Simulation summary

Within r²SCAN, Ba2 Ni1 O6 Re1 in Fm-3m, no. 225 is found to have a volume per atom of 13 Å3/atom.
CuMnVO4 in Cmcm was studied in Boltzmann equation in r2SCAN+U+rVV10, where its mean relative phonon linewidth at 300 K (dispersion-corrected r2SCAN+U) equals 11.25 %.
N2 Si1 Sr1 in P21/c, no. 14 was studied in r2SCAN+rVV10 with the gap of HSE06, with independent particles, where its largest principal static electronic refractive index n(0) equals 2.08 and its E0 (Wemple-DiDomenico model) equals 8.9 eV.
Mg1 O3 V1 in Cmcm, no. 63 (gap: own, wavelength: 365, period: 100, width: 30, height: 150) was studied in r2SCAN+U, with independent particles, where its refractive index n of the film at 365 nm equals 1.96 and its film k at 365 nm equals 0.09.
Within r2SCANh, Al1 N1 O1 Zn1 in Pca21, no. 29 is found to have a calculated E_gap of 3.5 eV.
Cl1 O2 Pb1 Sb1 in Cmcm, no. 63 was studied in HSE06, where its calculated E_gap equals 2.8 eV.
Sc9Al3N2 in P-3m1 was studied in r²SCAN, where its mass density equals 3.29 g/cm3, its decomposition energy (negative if stable) equals 35 meV atom⁻¹, its E_coh equals 4.94 eV atom⁻¹ and its DOS at the Fermi level equals 0.75 per eV per atom.
Mg4 O5 Zn1 in I4/m, no. 87 was studied in r2SCAN+rVV10, where its mass density equals 4.32 g/cm3, its decomposition energy (negative if stable) equals 13 meV atom⁻¹ and its E_coh equals 5.06 eV atom⁻¹.
As1 Cd1 Ga1 S1 in Pca21, no. 29 (element: S) was studied in the Bethe-Salpeter equation for an X-ray absorption spectrum (on r2SCAN's bands), where its BSE absorption cross-section at the first S K-edge peak equals 0.26 Mb.
B1 Sc3 Sn1 in Pm-3m, no. 221 was studied in PBEsol, where its magnetic moment equals 0.0 Bohr magnetons per atom.
Ba2CdS3 in Pnma was studied in Boltzmann equation in the hybrid HSE06, where its κC/(κP + κC) at 300 K (phonon BTE, HSE06) equals 11.81 %, its lattice thermal conductivity anisotropy ratio κ_max/κ_min at 300 K (BTE, HSE06) equals 1.89, its smallest principal value of the lattice thermal conductivity tensor at 300 K (HSE06) equals 1.00 W/m-K, its mean frequency-normalised phonon linewidth at 300 K from HSE06 Boltzmann transport equals 2.91 % and its mean phonon thermal conductivity at 300 K from Boltzmann transport with the HSE06 hybrid functional equals 1.38 W/m-K.
Ag1 Ga1 Hg2 S4 in I-42m, no. 121 was studied in vdW-DF-cx, where its magnetic moment equals 0.0 Bohr magnetons per atom.
Fe1 Ga1 Mg1 O4 in P4122, no. 91 was studied in HSE06, on the structure from r2SCAN+U, of the electrons alone, at long wavelengths, where its index of refraction calculated with HSE06 equals 1.996 and its birefringence Δn calculated with HSE06 equals 0.010.
Ba1 C6 in P63/mmc, no. 194 was studied in r²SCAN, where its compression modulus equals 147 GPa.
Within HSE06, B2 Ge1 Mg1 O6 in R-3, no. 148 is found to have a calculated E_gap of 6.6 eV.
Within r²SCAN, yttrium orthovanadate in I41/amd, no. 141 is found to have a mass density of 4.24 g/cm3, a decomposition energy (negative if stable) of -203 meV atom⁻¹ and an E_coh of 6.64 eV atom⁻¹. As measured, it has a density of 4.22 g/cm³ (298 K).
C4 Mg1 Sc3 in Immm, no. 71 was studied in r²SCAN, where its r2SCAN London penetration depth λL in the clean limit, including any SOC correction equals 77 nm, its ξ_clean (r²SCAN, incl. spin-orbit coupling correction, if any) equals 3682 nm, its λ⟨ω²⟩ (r2SCAN, with any SOC correction) equals 811 meV², its logarithmic average phonon frequency ω_log in r2SCAN, including any spin-orbit correction equals 32.5 meV and its Jd (clean limit) equals 0.00 MA/cm².
Ag2 Cd1 Ga2 S8 Zn3 in P1, no. 1 was studied in HSE06, where its κL along the highest-κL direction (BTE, HSE06, 300 K) equals 4.07 W/m-K.
Within r²SCAN, the (10-14) surface of Th2PbC in R-3m is found to have a work function Φ of 3.2 eV.
Within r2SCAN, for the best-conducting or the mean polarisation, Re1 Ti2 in P-3m1, no. 164 (remark: above a zero of ε1 at 1.85 eV that is too damped to count) is found to have a lowest plasmon excitation energy (polarization-averaged or polarized along the best-conducting direction) of 13.65 eV.
Hg7 Na1 in Fm-3m, no. 225 was studied in r²SCAN, where its calculated E_gap equals 0.0 eV.
The (0001) surface of alpha-CoI2 in P-3m1 was studied in r2SCAN+rVV10, where its surface energy per unit area equals 0.1 J/m^2.
Within HSE06, defect chalcopyrite zinc gallium selenide is found to have a volume per atom of 24 Å3/atom.
NdMo6S8 in R-3 was studied in r2SCAN+rVV10, where its charge-current spin polarization Pj (majority spin positive) equals 0.00 %, its root mean square Fermi velocity equals 2.03 10⁵ m/s, its ħω_p (minimum over directions) equals 1.13 eV, its ρ0λ equals 46.5 10⁻¹⁶ Ω m², its ρ0λ along the optimal transport axis equals 24.5 10⁻¹⁶ Ω m² and its resistivity scaling figure of merit ρ0 × λ (worst axis) equals 84.4 10⁻¹⁶ Ω m².